First-principles data

optB88-vdW predicts that the (010) surface of AgGaSeTe [Cm] (7.9 Å film) (remark: doubtful: the cells may differ in a second way, such as a distortion that only some of them made, so their differences needn't come from the stated change) has a DOS within ~0.2 eV of E$_F$ of 0.191 states/eV per atom.
rVV10 gives the (001) surface of tetragonal WGe$_2$ (tungsten germanide) [I4/mmm, no. 139] (16.6 Å thick) a DOS within ~0.2 eV of E$_F$ of 0.654 states/eV per atom.